Simulation summary

We ran rev-vdW-DF2 on the (001) surface of HfNbSn (I4/mmm) (22.7 Å film) and found that its theoretical band gap is 0.0 eV.
We ran hybrid DFT (HSE06) on the (110) surface of Ti5Ru4Al (P4/mmm) (8.7 Å film) and found that its work function is 4.7 eV.
We ran DFT (r2SCAN) on Hf2TaRh3Zn6 (Cmm2) and found that its volume is 15 Å³/atom.
We ran DFT (r2SCAN) on monoclinic Ni2Pd2Au3In2 (Cm, no. 8) and found that its mean distance from Pd to its 12 nearest neighbours is 2.825 Å and its mean distance from Ni to its 12 nearest neighbours is 2.819 Å.
When the (001) facet of monoclinic BeTlBr3 (C2/m, no. 12) (21.7 Å thick film) is calculated with GAM, the ionization energy is 6.4 eV.
We ran AM05 on trigonal CaBiSbO6 (P312, no. 149) and found that its volume is 14 Å³/atom.
We ran PET-OMat-S (machine-learned potential) on NbMn4P2 (P42/mnm) and found that its formation energy is -0.6 eV/atom.
When a neutral Sb vacancy (site 5 of 6) in monoclinic Ga2Al2AsSb3 (Cm, no. 8) (simulation box of 48 atoms) is calculated with MS0, the theoretical gap between filled and empty levels is 0.000 eV.
We ran DFT (r2SCAN) on Ti substituting for Sc (next to 5 Cl and 1 Co) in rhombohedral Sc7CoCl12 (R-3, no. 148) (1 out of 14) and found that its substitution energy is 1.1 eV.
We ran DFT (r2SCAN) on Na substituting for Sr in cubic double perovskite Sr2AlTaO6 (1 out of 8) and found that its substitution energy is 4.9 eV.
We ran DFT (r2SCAN) on orthorhombic ZnHg2SSe2 (Cmc21, no. 36) and found that its formation energy is -0.5 eV/atom.
When monoclinic NbV7B8 (C2, no. 5) is calculated with hybrid DFT (HSE06), the theoretical band gap is 0.0 eV.